DFT results

crystal & space group & case & method & remark & result \\
\hline
YNi₂Al₃ & P6/mmm, #191 & - & r2SCAN-L & - & DOS near E_F (about ±0.4 eV) 0.460 states/eV per atom \\
ZrP₂O₆F₂ & - & chlorine-for-fluorine substitution in a sheet, 1 in 6 & TM & doubtful & ionization potential (IP) 7.78 eV \\
2H-CuAlO2 & P63/mmc & Pb substituting for Al, 12.5% Pb & LDA & doubtful & total spin magnetic moment of the cell 0.054 μ_B; largest local magnetic moment (spin contribution) 0.012 μ_B \\
Y₂Sn₃Sb & I4₁/amd, #141 & - & r2SCAN & - & DOS near E_F (about ±0.4 eV) 0.346 states/eV per atom \\
RbKAuP & Ama2, #40 & silicon-for-phosphorus substitution, 1 in 8 & SevenNet-0 (machine-learned potential) & - & ΔE_sub 1.18 eV \\
MoPt₅Cu₄ & P4/mmm, #123 & (101) surface, 8.2 Å film & PBEsol & - & DOS near E_F (about ±0.2 eV) 0.833 states/eV per atom \\
ZnO & Pbca, #61 & (001) surface, 8.4 Å film & HSE06 & - & surface energy 1.13 J m-2 \\
VP & I41md & (100) surface, 14.1 Å film & r2SCAN+rVV10 & - & surface energy 3.21 J m-2 \\
Ta₃WS₇Se & Cm, #8 & - & r2SCAN & - & DOS near E_F (about ±0.4 eV) 0.486 states/eV per atom \\
TiMnPtAl & F4̄3m, #216 & tantalum-for-titanium substitution, 1 in 8 & r2SCAN & - & lattice parameter a 6.033 Å; average distance from the dopant site to its 8 nearest neighbors 2.623 Å; lattice volume change on a per-atom basis 0.915 % \\
YCuSi & P4/nmm, #129 & - & r2SCAN+SOC & - & DOS near E_F (about ±0.4 eV) 0.337 states/eV per atom \\
MgLa₃Al₂ & P4/mmm, #123 & - & r2SCAN & - & heat of formation -0.30 eV/atom \\
LiMgPdSn & F4̄3m, #216 & - & LDA & - & DOS near E_F (about ±0.2 eV) 0.273 states/eV per atom; average Fermi velocity 9.693 10⁵ m/s \\
Ir₂CoNi & I4̄m2, #119 & (100) surface, 7.2 Å film & PBEsol & - & calculated E_gap 0.00 eV \\
PbClBr & Pnma & (010) surface, 9.1 Å film & PBEsol & doubtful: the cell, or its vacuum, may be too small for this result & surface energy 0.14 J m-2 \\
CoCuAl₂ & Fm3̄m, #225 & (110) surface, 10.2 Å film & PBEsol & - & work function Φ 4.78 eV \\